First-principles data

V_O near the a-ZrO2/a-Al2O3 interface, with the Fermi level at the a-ZrO2 VBM and O2 molecules as reference state, 0.1 Å into a-Al2O3 from interface 1, bonds to 2 aluminum and 1 zirconium by DFT (r2SCAN) (remark: one site in one model; not checked against measurements) → E_form(q = +1) 3.99 eV, E_form(q = 0) 6.69 eV
carbon (space group Fd-3m), pair made of substitutional magnesium and a monovacancy, charge -1, spin 3/2, about C2h symmetry, nucleus: Mg with 6 C at 2.06 to 2.09 Å, part of the defect, 2.08 Å from the atom with the most spin by hybrid DFT (HSE06) (remark: the ground state is unsure) → magnesium-25 quadrupole coupling constant eQV_zz/h 25.4 MHz, η 0.49, Voronoi atomic spin population ρ 0.111 electrons, site-projected net spin of s character (PAW sphere) -0.011 electrons, local p-channel spin population (PAW-sphere projection) 0.020 electrons, d-orbital spin population in the atom's PAW sphere 0.049 electrons
reaction Ru(acac)2(CO)2* → Ru(CH3C(O)CHC(CH2)O)(acac)(CO)2* + H* on Ru(10-15) precovered with 4.1 CH3 per nm², 1.69 nm² cell, acac: acetylacetonate by r2SCAN+rVV10//rev-vdW-DF2 (remark: the same calculation in rev-vdW-DF2 missed its lab check on clean surfaces' barriers; it binds differently on the clean surface) → TS energy shift, covered minus clean surface, gas-referenced 1.39 eV
amorphous Al2O3 on bixbyite In2O3(001), O atom (bonded to 2 Al at 1.84 to 1.96 Å and 1 In at 2.21 Å; 2.0 Å from the defect's centre; 0.5 Å into the amorphous Al2O3 from the interface) at an O vacancy (charge 0; 0.1 Å into the amorphous Al2O3 from the interface) in a stack by PBEsol ΔSCF on HSE06 geometries (remark: atoms' shifts narrowly missed their lab check; one small model of the interface; includes a wider rearrangement of the stack; includes this model's interface dipole) → core-level O 1s binding-energy shift (relative to the mean line inside the bixbyite In2O3 without the defect) 0.75 eV, initial-state part of the O 1s shift (relative to the mean line inside the bixbyite In2O3 without the defect) 0.34 eV, final-state (screening) part of the O 1s shift (relative to the mean line inside the bixbyite In2O3 without the defect) 0.41 eV
unsaturated bond on a Si atom bonded to three N atoms, close to the interface of Si3N4 on the polar faces of Al0.25Ga0.75N, 1.0 Å into the amorphous Si3N4 from interface 2, the N face, (000-1), of Al0.25Ga0.75N against Si3N4, total charge 0, reaction: Si-H + H′2 → Si-H′ + HH′ by r2SCAN+rVV10 (remark: one path at one site in one model; not checked against measurements) → ΔE‡ (forward) 1.72 eV, reverse barrier 2.43 eV, energy difference between final and initial states, E_f − Ei -0.71 eV
TiCl3⁻ formation by dissociative electron attachment to gas-phase TiCl3(hmds), with neutral hmds as co-fragment, hmds: bis(trimethylsilyl)amido by r2SCAN-D4//ωB97X-D3(BJ) (remark: not checked against measurements) → thermochemical threshold at 0 K 1.94 eV
a-InGaZnO (In:Ga:Zn = 2:3:1), O atom (bonded to 1 In, 1 Ga and 1 Zn; 3.58 Å from the defect) at an O vacancy holding two H (charge +2; as one H on metal and a hydroxyl; the missing O was bonded to 1 In and 2 Ga; nearest metals Ga at 1.8 Å, In at 2.2 Å, Ga at 2.5 Å, Ga at 3.4 Å and Ga at 3.8 Å) by DFT (r2SCAN) (remark: not checked against measurements; a learned potential made the glass; without the cell's charged background, about 0.2 eV higher per unit of positive charge; with the core hole its sign may differ) → initial-state O 1s core-level shift (CLS) from the mean O binding energy in the defect-free film -0.25 eV, initial-state O 1s core-level shift (CLS) from the same atom's binding energy in the pristine structure 0.06 eV
V_O defect in the vicinity of the interface between HfO2 and the In-terminated (001) surface of InP, 3.3 Å into the amorphous HfO2 from interface 1, the upper cation-terminated (001) face of InP against HfO2, at a site bonded to 4 Hf by hybrid DFT (HSE06) (remark: one site in one model; one charge is only metastable; this method missed its lab check; includes rebonding) → optical (vertical) defect level for charge 0 → +1, referenced to the valence band edge of InP 0.79 eV, energy gained by relaxing the defect in charge state +1 from the geometry of charge state 0 1.19 eV, mass-weighted distortion ΔQ (+1/0) 7.2 amu^½ Å
HCl-assisted H2O2 oxidation of the Si-Si bond of the Si model cluster Si(SiH3)2F-SiH3 in aqueous solution, 3 extra waters included explicitly, relative to the preassociated etchant at 1 M, single-step oxidation path by ωB97M-V/C-PCM//B3LYP-D4 (remark: this method missed its lab check) → free energy of activation ΔG_act (25 °C, max. rise from reactants or any prior minimum) 115.0 kJ mol⁻¹, per-bond log10 TST rate (rate in s⁻¹) for 1 M preassociated etchant at T = 25 °C -7.3
Si0.75Ge0.25(001)/SiO2 interface with Si0.75Ge0.25 pseudomorphically strained to Si, Si dangling bond (backed by two Si and one Ge, a centre of the Pb family) near the interface, 0.9 Å into the Si0.75Ge0.25 from interface 1, total charge 0, reaction: Si-H + H2S → Si-SH + H2 by r2SCAN+rVV10 (remark: one path at one site in one model; the reactants have a lower arrangement; not checked against measurements) → initial-state energy relative to the isolated neutral passivated site and gas-phase H2S 0.43 eV
a-InGaZnO (In:Ga:Zn = 1:4:1), metal with a share of the trapped electrons at an O vacancy (charge 0) by LAK ΔSCF on r2SCAN geometries (remark: not checked against measurements; a learned potential made the glass; some sites include a lasting rearrangement of the glass) → Ga 2p BE shift vs. the defect-free film's Ga mean (average of 44 Ga sites) -0.36 eV, lower end of the range of Ga 2p binding-energy shifts ΔEb at 44 Ga sites (zero at the Ga mean of the film without defects) -0.98 eV, maximum ΔEB(Ga 2p) over 44 Ga-occupied sites, referenced to the mean for Ga in the defect-free film 0.16 eV, dispersion (1 s.d.) of gallium 2p core-level shifts among the 44 such sites occupied by gallium 0.26 eV, Ga 2p BE shift vs. the defect-free film's Ga mean (average of the 34 sites with 3 O as bonded neighbors) -0.34 eV, Ga 2p BE shift vs. the defect-free film's Ga mean (average of the 10 sites with 4 O as bonded neighbors) -0.44 eV
Pbcn ZrO2 (010) slab in vacuum (6 cation layers), H2O adsorbed on both surfaces at 2 per 26 Å² each, indexed to lattice parameters 5.0, 5.6 and 5.2 Å by HSE06 on r2SCAN+rVV10 geometries (remark: not checked against measurements; the Pbcn crystal isn't quite a minimum; it may have no barrier to the lower form; sensitive to the arrangement of H; only metastable) → vacuum-level difference ΔE_vac between the two sides (absolute value) 0.01 eV
F transfer to the surface (WO2F2* → WO2F* + F*) on the Si-terminated (112) slab of tetragonal WSi2 with a preadsorbed O layer of 4.8 atoms nm⁻², 1.24 nm² of surface per periodic cell by RPBE//rev-vdW-DF2 (remark: the barrier may be too high, as the path starts above the reactants' lowest state; the saddle has no imaginary mode on a rigid slab; the surface itself rearranges) → TS energy shift, covered minus clean surface, gas-referenced 0.04 eV
Q³ α-cristobalite SiO2(101) surface (4.9 SiOH nm⁻²), band of the bend of OH bonded to Si (mixed with the Si-O stretch of OH bonded to Si; bend of OH bonded to Hf and Si; the higher in wavenumber of 2 such; one mode per cell) at the reacting site after the step Hf-O-H* + AlMe3 → Hf-O-AlMe2* + CH4 (earlier: HfCl4 binds at O-H and loses Cl as HCl, then H2O replaces the grafted group's Cl with OH, releasing HCl (three times)), cell covering 1.6 square nanometres by DFT (PBEsol) (remark: not checked against measurements; the product may have lower forms; rough, from few k-points) → sum of the two in-plane components of the infrared intensity per cell 160 km/mol
gallium(III) arsenide, pair made of sulfur replacing arsenic and a vacant gallium site, charge -2, atom: As with 3 Ga at 2.42 to 2.43 Å, 2.2 Å from the defect by PBEsol ΔSCF on r2SCAN geometries (remark: such values missed their lab check; one k-point can split like atoms by about 0.3 eV) → As 3d core-level binding energy shift from the defect-free crystal -1.03 eV
gas-phase proton-transfer reaction Nb(CH3O)5 + N2H4 → Nb(NH2NH)(CH3O)4 + CH3OH by transition-state theory with Eckart tunneling on r2SCAN-D4//ωB97X-D3(BJ) (remark: the same calculation in ωB97M-V missed its lab check on rates) → base-10 logarithm of the limiting high-pressure rate constant k∞ in cm³ molecule⁻¹ s⁻¹ at 100 °C -16.2, base-10 logarithm of the limiting high-pressure rate constant k∞ in cm³ molecule⁻¹ s⁻¹ at 200 °C -16.0, base-10 logarithm of the limiting high-pressure rate constant k∞ in cm³ molecule⁻¹ s⁻¹ at 300 °C -15.8, base-10 logarithm of the limiting high-pressure rate constant k∞ in cm³ molecule⁻¹ s⁻¹ at 400 °C -15.6